MnFe2PtB2 (I41md), (112) surface by r2SCAN → surface energy 1.83 J/m²
copper titanium sulfide Cu<sub>4</sub>Ti<sub>3</sub>S<sub>6</sub> (P2<sub>1</sub>/m), (10-1) slab by r2SCAN → surface energy 0.49 J/m²